Computed values

| Formula | System | Theory | Remark | Highest-frequency H vibrational mode (harmonic) [cm-1] | Bader charge of H [e] |
|---|---|---|---|---|---|
| hydrogen interstitial in melt-quenched amorphous InGaZnO₄ (270 K/ps) | charge -1, H coordinated by 2 Ga (1.57 Å, 2.03 Å), nearest-neighbour O of H at 2.39 Å | r2SCAN | a learned potential made the glass; this method's wavenumbers just missed their lab check | 1859 | -0.45 |